Compound	Space group	Functional	Result
Cu3MgV4O14	P1	r²SCAN+U	shear modulus 31 GPa; Young's modulus 82 GPa
ZnMo2O4	Ima2	r2SCAN	enthalpy of formation -1.79 eV per atom